Formula & Symmetry & Case & measured & Theory & Result \\
\hline
RbCdI$_{3}$ & P6$_{3}$mc, no. 186 & - & - & PET-OMAD-S+D3(BJ) (machine-learned potential) & min. optical phonon freq. at Γ (imag. as negative) -29.35 cm⁻¹ \\
LaHg$_{2}$ & P6/mmm, no. 191 & - & - & r²SCAN & min. optical phonon freq. at Γ (imag. as negative) 43.35 cm⁻¹ \\
CsLi3S2 & P-3m1 & - & - & PBE & min. optical phonon freq. at Γ (imag. as negative) -55.54 cm⁻¹ \\
half-Heusler LuNiBi & F-43m & -1.5% biaxial strain in the (001) plane & - & MACE-MPA-0+D3(BJ) (machine-learned potential) & min. optical phonon freq. at Γ (imag. as negative) 130.8 cm⁻¹ \\
ordered Sn$_{0.5}$Ge$_{0.25}$Si$_{0.25}$O$_{2}$ & P2/m, no. 10 & -3% biaxial strain parallel to (001) & - & PBEsol & min. optical phonon freq. at Γ (imag. as negative) 126.3 cm⁻¹; average high-frequency dielectric constant 4.223; long-wavelength index of refraction (isotropic average) 2.055 \\
ZrSi5N8 & Pm & - & - & MACE-MPA-0 (machine-learned potential) & min. optical phonon freq. at Γ (imag. as negative) 40.12 cm⁻¹ \\
HgCdS2 & P4/mmm & - & - & PBEsol & min. optical phonon freq. at Γ (imag. as negative) 49.95 cm⁻¹ \\
Ta$_{3}$Ru$_{3}$Ge$_{2}$Si & P$\bar{6}$, no. 174 & - & - & MACE-MPA-0 (machine-learned potential) & min. optical phonon freq. at Γ (imag. as negative) 37.59 cm⁻¹ \\
B$_{2}$NP & Cm, no. 8 & - & - & PBE+D3(BJ) & min. optical phonon freq. at Γ (imag. as negative) 279.5 cm⁻¹ \\
NaBiF4 & R-3m & - & - & LDA & min. optical phonon freq. at Γ (imag. as negative) 87.42 cm⁻¹ \\
Cu4ICl3 & P-43m & - & - & PBEsol & min. optical phonon freq. at Γ (imag. as negative) 36.11 cm⁻¹ \\
LaBiGa$_{2}$O$_{6}$ & R32, no. 155 & - & - & MACE-MPA-0 (machine-learned potential) & min. optical phonon freq. at Γ (imag. as negative) -124.3 cm⁻¹ \\
hcp Ag & P63/mmc & -1.2% biaxial strain in the (10-10) plane & - & PET-OMat-S (machine-learned potential) & min. optical phonon freq. at Γ (imag. as negative) 58.79 cm⁻¹ \\
Pd$_{3}$Ag$_{3}$Sn$_{2}$ & Pmm2, no. 25 & - & - & PET-MAD-S 1.6 (machine-learned potential) & min. optical phonon freq. at Γ (imag. as negative) 62.11 cm⁻¹ \\
ordered Cd$_{0.5}$Zn$_{0.5}$Te & P$\bar{4}$m2, no. 115 & -1.2% biaxial strain parallel to (110) & - & r²SCAN & min. optical phonon freq. at Γ (imag. as negative) 43.79 cm⁻¹ \\
wurtzite ZnS & - & - & ZnS (phase not stated): electronic permittivity 5.2 (optical dielectric constant) & PBE & min. optical phonon freq. at Γ (imag. as negative) 67.01 cm⁻¹; average high-frequency dielectric constant 5.847 \\